With HSE, we obtain for the (100) surface of tetragonal Mg2Rh2Al (#127) (film thickness 6.3 Å) (remark: doubtful: it includes the strain energy of another functional's geometry) a surface energy of 1.91 J/m².

With GGA-PBEsol, we obtain for the (11-20) surface of trigonal CuZnOS (#156) (film thickness 10.0 Å) a D(E) averaged from about 0.2 eV below to about 0.2 eV above E_F of 0.523 states/eV per atom.

Calculations on monoclinic AgSbS3 (#12) with r2SCAN+D3(BJ) yield a D(E) averaged from about 0.4 eV below to about 0.4 eV above E_F of 0.394 states/eV per atom.

With DFT-LDA, we obtain for the (11-20) surface of InAu2Sb (P-6m2) (4.3 Å film) (remark: doubtful: it includes the strain energy of another functional's geometry) a surface energy of 0.93 J/m².

Calculations on Pt-site Fe in tetragonal SnPtO4 (#109) (x_Fe = 25%) with PBEsol+SOC (remark: doubtful: the moment doesn't fit the electron count, so bands are partly filled on this k-mesh) yield a total spin magnetic moment of the cell of 2.611 Bohr magnetons, a maximum site-projected spin moment of 2.286 Bohr magnetons and a highest atom-resolved orbital moment m_L in absolute value of 0.094 Bohr magnetons.

Calculations on a neutral Sb-on-As antisite in HfZrSbAs (P63mc) (32-atom cell) with BEEF-vdW yield a D(E) averaged from about 0.4 eV below to about 0.4 eV above E_F of 0.325 states/eV per atom.

Calculations on the (10-10) surface of hexagonal LuPtSn (#189) (film thickness 6.4 Å) with vdW-DF2 yield a work function Φ of 3.95 eV.

Calculations on the (110) surface of TiTaNb2N4 (P4mm) (10.8 Å film) with HSE (remark: doubtful) yield a work function Φ of 2.80 eV.

Calculations on tetragonal MoNi2Cu (#123) with SevenNet-0 (machine-learned potential) (remark: doubtful: it relaxed to a cell whose proportions differ from the given one's by over 8%) yield a G_H of 73.01 GPa, an E_VRH of 200.0 GPa, an elastic stiffness c11 of 359.0 GPa, an elastic stiffness c12 of 196.2 GPa, an elastic stiffness c13 of 236.4 GPa and an elastic stiffness c33 of 265.8 GPa.

With HSE, we obtain for orthorhombic Ti3V2Mo (#65) (remark: not the ground state; doubtful) a formation energy from the elements of 0.09 eV per atom.

With WC, we obtain for the (11-20) surface of rhombohedral TiCrC (#160) (film thickness 5.9 Å) a D(E) averaged from about 0.2 eV below to about 0.2 eV above E_F of 0.831 states/eV per atom.

With optB88-vdW, we obtain for Pd substituting for Au (6-fold site) in Ca2Au9Sn (C2/m) (1 in 27) (remark: doubtful: it includes the strain energy of another functional's geometry) a ΔE_sub of -0.40 eV.